First-principles data

Zn2In4Se5S3 [Pm] / MACE-MPA-0+D3(BJ) (machine-learned potential) / compression modulus: 33 GPa
AlMoN2 [P3m1] / rev-vdW-DF2 (remark: doubtful: it includes the strain energy of another functional's geometry) / E_f: -0.81 eV per atom
Mg2S4SeZn3 [I-4m2], substitutional Cl on the S site (next to 4 Zn), 1 in 12 / PBEsol / substitutional energy: 1.69 eV
AlF9V2 [P-3m1] / PBEsol / near-Fermi-level density of states (DOS, window half-width ≈ 0.4 eV): 0.431 states/eV per atom / spin polarisation near the Fermi level: 100 % / largest on-site spin moment: 1.600 μ_B